DFT results

With DFT-r2SCAN, we obtain for wurtzite AlN doped with 33.3% La on the cation sites ((0001) film at -1% biaxial strain, one quasi-random Al32La16N48 cell) (remark: not checked against measurements) a c-axis longitudinal speed of sound under open-circuit conditions of 7.06 km/s.